| crystal | space group | case | method | remark | result |
|---|---|---|---|---|---|
| AgCuHgGeTe₄(001) surface | I4̄ | outermost layer a half-occupied layer of Te, subsurface HgGe | r2SCAN+rVV10 | - | work function 4.83 eV |
| Zr9Pt11 | I4/m | (321) surface, ending in Pt over Zr2Pt2 | r²SCAN | - | work function 3.85 eV |
| Ag₂Ga₂TeS₃ | C2 | antisite Ga on the Ag sublattice (Ga_Ag) | r2SCAN with HSE06 band edges | further charges may be stable | emission width at 300 K (hole capture at charge 0) 0.37 eV |
| dizinc titanate (Zn₂TiO₄) | Imma | (001) surface, outermost layer Ti₂O₄, subsurface Zn, from the bulk band edges | r²SCAN | - | ionization potential 6.25 eV |
| Ruddlesden–Popper Sr3Ti2O7 | I4/mmm | V on Ti's site | HSE06 | - | transition level above valence band (+1/0) 1.81 eV; transition level below conduction band (+1/0) 1.65 eV; transition level above valence band (0/-1) 2.70 eV; transition level below conduction band (0/-1) 0.76 eV |
| ScAl3C3 | P63/mmc | (10-12) surface, ending in half a plane of C over Al | r²SCAN | - | outer atoms move out from slab middle (C) -0.40 Å |
| cesium tetrachloroplatinate(II) (Cs₂PtCl₄) | P4/mmm | (110) surface, outermost layer a half-occupied layer of Cs, subsurface Cl | r2SCAN+rVV10 | - | tensile surface stress averaged over directions 0.0 N/m |
| ZnInGaO4 | R3m | As on O's site, site 3a at 0 0 0.36 | DD-RSH-CAM | further charges may be stable | emission width at 300 K (hole capture at charge -1) 0.54 eV |
| Y₅Ru₂O₁₂(100) surface | C2/m | outermost layer Y, subsurface Y and 2 O | r²SCAN | - | moment within spheres of topmost atoms (Ru) 1.27 μB |
| Be4Te3Se | P-4m2 | (100) surface, ending in Be2Te2 over Be2TeSe, from the bulk band edges | HSE06 | - | ionization potential 5.80 eV |
| Cs₂I₄O₁₁ | P2₁/c | interstitial O (Oᵢ) | HSE06 | - | transition level above valence band (+2/+1) 1.44 eV; transition level below conduction band (+2/+1) 2.89 eV |
| CdAl₄Sb₄S | R3m | Si at the Al position (Si_Al), Wyckoff 3a (0, 0, 0.6), at the chemical potential limit that most favors the defect | r2SCAN+rVV10 with HSE06 band edges | - | formation energy with Fermi level in mid gap 0.74 eV |